Computed values

At the PET-OMat-S (machine-learned potential) level, Co$_{7}$Fe$_{3}$ [#156] shows an elastic constant C44 of 64.78 GPa.

At the EAM (force field) level, Fe$_{3}$PtNi$_{4}$ [#166] shows an elastic constant C44 of 49.31 GPa.

According to SevenNet-0 (machine-learned potential), Hg$_{2}$SSe [#156] has an elastic constant C44 of 8.94 GPa.

At the DFT (PBEsol) level, α-tungsten shows an elastic constant C44 of 152.1 GPa, a Poisson's ratio (Hill average) of 0.293, a longitudinal speed of sound in a polycrystal of 5.254 km/s, a transverse speed of sound in a polycrystal of 2.844 km/s and an elastic Debye temperature of 377.3 K. When W (Im-3m) is measured, the C44 is 153 GPa (single crystal), the Poisson's ratio is 0.27 (polycrystal, 298 K), the longitudinal speed of sound is 5221 m/s (293 K), the transverse speed of sound is 2887 m/s, or 2.887 km/s (293 K, annealed) and the Debye temperature is 400 K (low-temperature value).

According to PET-OMat-S (machine-learned potential), KScSTe [R3m] has an elastic constant C44 of 23.19 GPa.

According to MACE-MPA-0 (machine-learned potential), TiZrCrN$_{3}$ [#156] has an elastic constant C44 of 130.2 GPa, a highest zone-centre vibration of the computed cell of 495.0 cm⁻¹, a Poisson's ratio (Hill average) of 0.294, a longitudinal speed of sound in a polycrystal of 7.819 km/s, a transverse speed of sound in a polycrystal of 4.225 km/s and an elastic Debye temperature of 652.8 K.

According to SevenNet-l3i5 (machine-learned potential), MgZn$_{4}$Se$_{3}$Te$_{2}$ [#160] has an elastic constant C44 of 17.07 GPa.

At the Stillinger-Weber (force field) level, Cd$_{2}$ZnS$_{3}$ [#156] (with the lattice vectors of Cd$_{2}$ZnSe$_{3}$) shows an elastic constant C44 of 31.72 GPa, a Poisson's ratio (Hill average) of 0.205, a longitudinal speed of sound in a polycrystal of 4.834 km/s, a transverse speed of sound in a polycrystal of 2.943 km/s and an elastic Debye temperature of 327.2 K.

At the SevenNet-l3i5 (machine-learned potential) level, La$_{2}$ScO$_{2}$ [#139] shows an elastic constant C44 of 14.00 GPa, a Poisson's ratio (Hill average) of 0.277, a longitudinal speed of sound in a polycrystal of 3.694 km/s, a transverse speed of sound in a polycrystal of 2.051 km/s and an elastic Debye temperature of 224.7 K.

At the PET-MAD-S 1.6 (machine-learned potential) level, InAl$_{3}$Sb$_{4}$ [#115] (with the lattice vectors of GaAl$_{3}$Sb$_{4}$) shows an elastic constant C44 of 32.07 GPa.

At the PET-OMat-S (machine-learned potential) level, AgYSi$_{2}$O$_{6}$ [#123] (at 4 gigapascals) shows an elastic constant C44 of 174.0 GPa.

According to MACE-MPA-0 (machine-learned potential), RuRhNiAl3 [P4mm] has an elastic constant C44 of 107.3 GPa, a Poisson's ratio (Hill average) of 0.263, a longitudinal speed of sound in a polycrystal of 6.667 km/s, a transverse speed of sound in a polycrystal of 3.783 km/s and an elastic Debye temperature of 531.4 K.

According to DFT-LDA, silicon-XII has an elastic constant C44 of 68.23 GPa.

At the SevenNet-l3i5 (machine-learned potential) level, RbNi4In6 [P-6m2] shows an elastic constant C44 of 20.75 GPa, a Poisson's ratio (Hill average) of 0.371, a longitudinal speed of sound in a polycrystal of 3.327 km/s, a transverse speed of sound in a polycrystal of 1.507 km/s and an elastic Debye temperature of 185.8 K.

According to GFN1-xTB (tight binding), Ga$_{2}$AlP$_{2}$As [#156] has an elastic constant C44 of 30.82 GPa.

At the PET-OMAD-S+D3(BJ) (machine-learned potential) level, In$_{2}$TeSe [#160] shows an elastic constant C44 of 12.75 GPa and a Poisson's ratio (Hill average) of 0.300.